Calculated properties

GW (G0W0@PBEsol) gives O6 Sc2 Sr1 Ti1 (P4/mmm) (on the lattice of SrSc2HfO6) a calculated smallest valence-to-conduction band gap at the same k-point of 0.995 eV.
PBEsol gives Mn2FeNi2CoAl2 (P-4m2) (on the lattice of Mn2FeIr2CoAl2) a second-order elastic constant C13 of 105.3 GPa, a second-order elastic constant C33 of 195.1 GPa, a second-order elastic constant C44 of 117.0 GPa, a largest local spin magnetic moment μ_spin of 3.043 μB, an isotropic Poisson ratio (VRH) of 0.254 and a longitudinal acoustic velocity (polycrystalline average) of 6.019 km/s.
HSE06+D3 predicts that As1 F1 O1 (Cc) (at 2 GPa) has a maximum distance from F to its first-shell neighbors of 1.787 Å and a volume change of -12.06 %.
MACE-MPA-0 (machine-learned potential) gives Co2 Cu1 Nb1 (I4/mmm) a ΔH_f of -0.04 eV per atom.
HSE12 predicts that Fe1 O1 (P6₃/mmc) (spins parallel) (remark: doubtful: the run may have ended in a false, metastable or unconverged electronic or spin state) has a calculated E_g of 0.00 eV.
PET-MAD-S 1.6 (machine-learned potential) predicts that TaPt6Pb (P4/mmm) has a second-order elastic constant C44 of 52.25 GPa, an isotropic Poisson ratio (VRH) of 0.343, a longitudinal acoustic velocity (polycrystalline average) of 3.648 km/s, a polycrystalline transverse sound velocity of 1.785 km/s and a Θ_D (elastic) of 234.2 K.
PBEsol predicts that Ca1 Cr1 O4 (Imma) has an onset of the high-absorption region (α ≥ 10/μm) of 2.788 eV, a 589 nm reflectivity of 18.82 %, a refractive index at 589 nm of 2.533, a k (589 nm) of 0.000, a refractive index at 193 nm of 2.403 and a k (193 nm) of 1.292.
OFR2 gives Br1 F5 (Cmc2₁) (remark: doubtful) a hole conductivity effective mass (directional harmonic mean) of 2.527 m₀.
TM predicts that Cu2 O5 Pb3 (Immm) (remark: doubtful: it includes the strain energy of another functional's geometry) has a ΔH_f of -0.87 eV per atom.
HSE06 gives Cs1 In1 S2 (R-3m) a mass density of 4.809 g/cc, an average nearest-neighbor distance ⟨d_NN⟩ of 2.867 Å, a cell length a of 3.957 Å, a lattice parameter c of 23.82 Å and a ⟨d_NN⟩ (In site, 6-fold coordination) of 2.675 Å.
rMS-RPBEl gives dhcp Co (spins ferromagnetic) a N(E) within ~0.4 eV of E_F of 0.803 states/eV per atom, a spin polarisation in the vicinity of the Fermi level of -64.03 % and a largest local spin magnetic moment μ_spin of 1.763 μB. In the lab, Co (phase not stated) shows an ordered moment of 1.71 μB (for Co, spin moment, 3d plus 4s, neutron diffraction).
PET-OMat-S (machine-learned potential) predicts that ordered Lu₄FeIn₀.₅Ga₂.₅ (I4/mmm) has a minimum optical phonon frequency ω_min at the Γ point (imaginary modes negative) of 43.75 cm^-1.